Simulation summary

one F atom on free-standing graphene with a Stone-Wales defect, permeation TS; rev-vdW-DF2 on r2SCAN+rVV10 geometries (remark: bonds of the sheet break open); net spin moment: 0.96 μB
H_i in the interfacial region of SiO2 on Si(111), host a-SiO2, depth from interface 2: 0.8 Å, bonded neighbors: 1 O at q = +1, 1 Si at q = -1; HSE06 (remark: one site in one model); net spin moment (charge state +1): 0.00 μB; length of the H atom's shortest bond, to O (charge state +1): 0.973 Å; intrinsic atomic orbital (IAO) charge of the H atom (charge state +1): 0.44 e
an O vacancy with 2 La in place of 2 Hf beside it near the interface of orthorhombic HfO2(100) on amorphous SiO2, 0.3 Å into the orthorhombic HfO2 from interface 1; HSE06 (remark: one site in one model); net spin moment (charge state 0): 0.00 μB
SiO2 on strained Si0.75Ge0.25(001), lattice-matched in-plane to Si, Si dangling bond (backed by two Si and one Ge, a model of the Pb1 centre) with added O near the interface, within Si0.75Ge0.25, 1.0 Å from interface no. 1; HSE06 (remark: one site in one model; the passivant also bonds to other atoms; its rebonding leaves an atom further out short of a bond; its depth differs with its charge); net spin moment (charge state 0): 1 μB; length of the O atom's shortest bond, to Si (charge state 0): 1.634 Å; intrinsic atomic orbital (IAO) charge of the O atom (charge state 0): -0.89 e; largest Hirshfeld spin of one atom, on Ge (charge state 0): 0.52 μB
N_3≡Ge configuration, Ge substituting for the dangling-bond Ga, near the interface of SiO2 on the polar Al0.25Ga0.75N faces, in Al0.25Ga0.75N, 0.5 Å from the metal-polar Al0.25Ga0.75N(0001)/SiO2 interface (no. 1); HSE06 (remark: one site in one model; the defect moves or rebonds away from this site); net spin moment (charge state +2): 0.00 μB; length of the Ge atom's shortest bond, to O (charge state +2): 1.802 Å; intrinsic atomic orbital (IAO) charge of the Ge atom (charge state +2): 1.37 e
one P atom on free-standing pristine monolayer 1H-WS2, where it lands; RPBE-D3(0) on r2SCAN+rVV10 geometries; net spin moment: 1 μB
near-interfacial Si-site C in the SiO2/4H-SiC(1-100) system, depth 0.3 Å on the 4H-SiC side of interface 2, 3C+1O coordination; HSE06 (remark: one site in one model); net spin moment (charge state -2): 0.00 μB; length of the C atom's shortest bond, to C (charge state -2): 1.605 Å; intrinsic atomic orbital (IAO) charge of the C atom (charge state -2): -0.26 e
an N vacancy near the interface of pseudomorphic Al0.5Ga0.5N on GaN(0001), 3.5 Å into the Al0.5Ga0.5N from interface 1, the Ga face, (0001), of GaN against Al0.5Ga0.5N, at a site bonded to 2 Al + 2 Ga; HSE06 (remark: one site in one model); net spin moment (charge state +2): 1 μB; shortest distance across the vacancy, Ga-Ga (charge state +2): 3.50 Å; largest Hirshfeld spin of one atom, on Ga (charge state +2): 0.17 μB
an N dangling bond (backed by two Si) near the interface of Si3N4 on GaN(1-100), 3.4 Å into the amorphous Si3N4 from interface 2; HSE06 (remark: one site in one model); net spin moment (charge state +1): 0.00 μB; length of the N atom's shortest bond, to N (charge state +1): 1.494 Å; intrinsic atomic orbital (IAO) charge of the N atom (charge state +1): -0.75 e
interstitial O near the interface of amorphous HfO2 on amorphous In2O3, 2.5 Å into the amorphous HfO2 from interface 1, bonded to 2 Hf + 1 O at charge +2, bonded to 3 Hf at charge -2; HSE06 (remark: one site in one model); net spin moment (charge state +1): 1 μB; length of the O atom's shortest bond, to O (charge state +1): 1.435 Å; intrinsic atomic orbital (IAO) charge of the O atom (charge state +1): -0.43 e; largest Hirshfeld spin of one atom, on O (charge state +1): 0.75 μB
near-interface O interstitial at Al2O3 on Al0.25Ga0.75N(0001), 0.9 Å into the amorphous Al2O3 from interface 1, the Ga face, (0001), of Al0.25Ga0.75N against Al2O3, bonded to 3 Al at charge +1, bonded to 3 Al at charge -2; HSE06 (remark: one site in one model; the defect moves or rebonds away from this site); net spin moment (charge state 0): 0.00 μB; length of the O atom's shortest bond, to Al (charge state 0): 1.784 Å; intrinsic atomic orbital (IAO) charge of the O atom (charge state 0): -0.87 e
V_S–H complex near the a-HfO2/1L-WS2 interface, 1L-WS2 side of interface 1, defect-interface separation 1.5 Å; HSE06+D3(BJ) (remark: one site in one model; the passivant doesn't stay bonded at the defect; its depth differs with its charge); net spin moment (charge state 0): 1 μB; length of the H atom's shortest bond, to O (charge state 0): 0.968 Å; intrinsic atomic orbital (IAO) charge of the H atom (charge state 0): 0.35 e; largest Hirshfeld spin of one atom, on W (charge state 0): 0.46 μB
regular Si atom (as a self-trapping site) near the interface of HfO2/SiO2 on Si(001), depth 2.5 Å in a-SiO2 from interface 4, the lower face of Si(001), with 4 O nearest neighbours; HSE06 (remark: one site in one model); net spin moment (charge state 0): 0.00 μB
near-interface Ge vacancy in GeO2/Ge(001), 0.9 Å into the Ge from interface 1, at a site bonded to 2 Ge + 2 O; HSE06 (remark: one site in one model; the defect moves or rebonds away from this site); net spin moment (charge state 0): 0.00 μB; shortest distance across the vacancy, O-Ge (charge state 0): 1.77 Å
H interstitial near the amorphous La2O3/amorphous SiO2 interface, host a-SiO2, depth from interface 1: 2.4 Å, bonded neighbors: 1 O at q = +1, 1 Si at q = -1; HSE06 (remark: one site in one model); net spin moment (charge state 0): 1 μB; length of the H atom's shortest bond, to La (charge state 0): 2.796 Å; intrinsic atomic orbital (IAO) charge of the H atom (charge state 0): 0.06 e; largest Hirshfeld spin of one atom, on H (charge state 0): 0.74 μB
V_As+F near the interface of Al2O3 and In-terminated InAs(001), interface 1 (cation-terminated upper (001) face of InAs under Al2O3), 2.0 Å into InAs; HSE06 (remark: one site in one model; its depth differs with its charge); net spin moment (charge state +2): 0.00 μB; length of the F atom's shortest bond, to In (charge state +2): 2.205 Å; intrinsic atomic orbital (IAO) charge of the F atom (charge state +2): -0.56 e
Sr atom inserted into amorphous SiBCN containing 8% H, charge state 0, ground-state site in each structural model, averaged over models; r²SCAN (remark: the glass is a bond-switching model; the guest binds to a flaw of the glass in some cells); net spin moment: 0.0 μB
interstitial oxygen near the interface between amorphous SiO2 and amorphous InGaZnO4 in model 2, distance to interface 2 = 0.4 Å, in a-SiO2, CN(O) = 2 at q = +2, CN(Si) = 1 and CN(Zn) = 2 at q = -2; HSE06 (remark: one site in one model); net spin moment (charge state +1): 1 μB; length of the O atom's shortest bond, to O (charge state +1): 1.307 Å; intrinsic atomic orbital (IAO) charge of the O atom (charge state +1): -0.24 e; largest Hirshfeld spin of one atom, on O (charge state +1): 0.58 μB
an O vacancy near the interface of SiO2 on GaN(1-100), 1.5 Å into the amorphous SiO2 from interface 1, at a site bonded to 2 Si; HSE06 (remark: one site in one model); net spin moment (charge state +1): 1 μB; shortest distance across the vacancy, Si-Si (charge state +1): 2.76 Å; largest Hirshfeld spin of one atom, on Si (charge state +1): 0.29 μB
N dangling bond (backed by two Si) with S in place of the N near the interface of Si3N4 on Si(001), 0.4 Å into the a-Si3N4 from interface 1; HSE06 (remark: one site in one model; its depth differs with its charge); net spin moment (charge state 0): 0.00 μB; length of the S atom's shortest bond, to Si (charge state 0): 2.028 Å; intrinsic atomic orbital (IAO) charge of the S atom (charge state 0): -0.41 e
O vacancy with 2 N in place of 2 O beside it near the interface of Al2O3 on As-terminated In0.5Ga0.5As(001), depth 1.0 Å into a-Al2O3 above interface 1, the upper In0.5Ga0.5As(001) face with As termination; HSE06 (remark: one site in one model; its depth differs with its charge); net spin moment (charge state 0): 0.00 μB
C on O's site with added H near the interface of amorphous HfO2 on amorphous InGaZnO4, 3.1 Å into the amorphous InGaZnO4 from interface 1; HSE06 (remark: one site in one model; the passivant doesn't stay bonded at the defect; its depth differs with its charge); net spin moment (charge state +3): 0.00 μB
regular As-As bond with added NH near the interface of Al2O3 on As-terminated GaAs(001), at a depth of 1.0 Å in GaAs, measured from interface 1 between its upper As-terminated (001) face and Al2O3; HSE06 (remark: one site in one model; the passivant doesn't stay bonded at the defect); net spin moment (charge state -2): 0.00 μB
single Br atom on suspended graphene containing a double vacancy, where it comes down on the surface; RPBE-D3(0) on r2SCAN+rVV10 geometries (remark: the spin state depends on the k-mesh); net spin moment: 0.00 μB